Compound	Symmetry	Method	E_f [eV atom⁻¹]	experimental value
beta-tridymite SiO2	P63/mmc	DFT (PBEsol)	-2.86	SiO2 (alpha quartz, P3121): formation enthalpy = -910.94 kJ/mol